DFT-r2SCAN gives HgV₂O₆ in C2/m a Brillouin figure (n⁷p²/ρv)_max of 2847.4 10⁻⁹ m² s/kg.

r2SCAN+rVV10 gives Ca₂PI in R-3m a Brillouin figure (n⁷p²/ρv)_max of 523 10⁻⁹ m² s/kg, a mean refractive index change per unit pressure of 19.72 10⁻³ per GPa, a largest stress-optical coefficient of 7.14 per TPa and a maximum acousto-optic figure of merit M2 for longitudinal waves of 12.48 10⁻¹⁵ s³/kg.

r2SCAN+rVV10 predicts that KAgO in I4/mmm has a Brillouin figure (n⁷p²/ρv)_max of 289 10⁻⁹ m² s/kg, a mean refractive index change per unit pressure of 18.10 10⁻³ per GPa, a largest stress-optical coefficient of 14.5 per TPa and a maximum acousto-optic figure of merit M2 for longitudinal waves of 16.96 10⁻¹⁵ s³/kg.

r2SCAN+rVV10 predicts that Tl2GeI4 in P-62m has a Brillouin figure (n⁷p²/ρv)_max of 2733.3 10⁻⁹ m² s/kg, a mean refractive index change per unit pressure of 77.95 10⁻³ per GPa, a largest stress-optical coefficient of 45.84 per TPa and a maximum acousto-optic figure of merit M2 for longitudinal waves of 206.3 10⁻¹⁵ s³/kg.

r2SCAN+rVV10 gives Cs₂CeI₆ in Fm-3m a Brillouin figure (n⁷p²/ρv)_max of 992 10⁻⁹ m² s/kg, a mean refractive index change per unit pressure of 98.55 10⁻³ per GPa, a largest stress-optical coefficient of 92.59 per TPa and a maximum acousto-optic figure of merit M2 for longitudinal waves of 356.24 10⁻¹⁵ s³/kg.

r2SCAN+rVV10 gives Sr3PN in Pm-3m a Brillouin figure (n⁷p²/ρv)_max of 143.1 10⁻⁹ m² s/kg, a mean refractive index change per unit pressure of -1.96 10⁻³ per GPa, a largest stress-optical coefficient of 24.89 per TPa and a maximum acousto-optic figure of merit M2 for longitudinal waves of 12.9 10⁻¹⁵ s³/kg.

r2SCAN+rVV10 gives LaTeCl in Pnma a Brillouin figure (n⁷p²/ρv)_max of 361.6 10⁻⁹ m² s/kg, a mean refractive index change per unit pressure of 10.74 10⁻³ per GPa, a largest stress-optical coefficient of 11.1 per TPa and a maximum acousto-optic figure of merit M2 for longitudinal waves of 9.38 10⁻¹⁵ s³/kg.

r2SCAN+rVV10 predicts that Sr₈H₈I₅Br₃ in P4mm has a Brillouin figure (n⁷p²/ρv)_max of 373.9 10⁻⁹ m² s/kg, a mean refractive index change per unit pressure of 29.59 10⁻³ per GPa, a largest stress-optical coefficient of 11.78 per TPa and a maximum acousto-optic figure of merit M2 for longitudinal waves of 56.7 10⁻¹⁵ s³/kg.

r2SCAN+rVV10 gives KVOF₄ in P2₁/c a Brillouin figure (n⁷p²/ρv)_max of 191.3 10⁻⁹ m² s/kg, a mean refractive index change per unit pressure of 21.07 10⁻³ per GPa, a largest stress-optical coefficient of 3.98 per TPa and a maximum acousto-optic figure of merit M2 for longitudinal waves of 12.6 10⁻¹⁵ s³/kg.

r2SCAN+rVV10 gives CaHgCl₄ in P4/nbm a Brillouin figure (n⁷p²/ρv)_max of 159 10⁻⁹ m² s/kg, a mean refractive index change per unit pressure of 9.95 10⁻³ per GPa, a largest stress-optical coefficient of 11.64 per TPa and a maximum acousto-optic figure of merit M2 for longitudinal waves of 4.34 10⁻¹⁵ s³/kg.

DFT-r2SCAN gives Na₆PbO₅ in I4mm a Brillouin figure (n⁷p²/ρv)_max of 38.6 10⁻⁹ m² s/kg, a mean refractive index change per unit pressure of -4.34 10⁻³ per GPa, a largest stress-optical coefficient of 4.42 per TPa and a maximum acousto-optic figure of merit M2 for longitudinal waves of 1.38 10⁻¹⁵ s³/kg.

r2SCAN+rVV10 predicts that CdSbO₂Br in P2₁/m has a Brillouin figure (n⁷p²/ρv)_max of 442.9 10⁻⁹ m² s/kg, a mean refractive index change per unit pressure of 11.08 10⁻³ per GPa and a maximum acousto-optic figure of merit M2 for longitudinal waves of 16.1 10⁻¹⁵ s³/kg.

r2SCAN+rVV10 gives CsTl₇(TeO₃)₄ in Pc a Brillouin figure (n⁷p²/ρv)_max of 1315.7 10⁻⁹ m² s/kg, a mean refractive index change per unit pressure of 71.06 10⁻³ per GPa, a largest stress-optical coefficient of 50.6 per TPa and a maximum acousto-optic figure of merit M2 for longitudinal waves of 351.1 10⁻¹⁵ s³/kg.

r2SCAN+rVV10 predicts that Li₂MgH₄ in Imma has a Brillouin figure (n⁷p²/ρv)_max of 128 10⁻⁹ m² s/kg, a mean refractive index change per unit pressure of 6.89 10⁻³ per GPa, a largest stress-optical coefficient of 4.52 per TPa and a maximum acousto-optic figure of merit M2 for longitudinal waves of 1.39 10⁻¹⁵ s³/kg.

r2SCAN+rVV10 predicts that Lu4Nb3VO16 in P1 has a Brillouin figure (n⁷p²/ρv)_max of 157.1 10⁻⁹ m² s/kg, a mean refractive index change per unit pressure of 3.75 10⁻³ per GPa, a largest stress-optical coefficient of 23.6 per TPa and a maximum acousto-optic figure of merit M2 for longitudinal waves of 3.47 10⁻¹⁵ s³/kg.

r2SCAN+rVV10 gives Na₂Li₃AuO₄ in C2/m a Brillouin figure (n⁷p²/ρv)_max of 55.6 10⁻⁹ m² s/kg, a mean refractive index change per unit pressure of 2.77 10⁻³ per GPa, a largest stress-optical coefficient of 8.1 per TPa and a maximum acousto-optic figure of merit M2 for longitudinal waves of 1.38 10⁻¹⁵ s³/kg.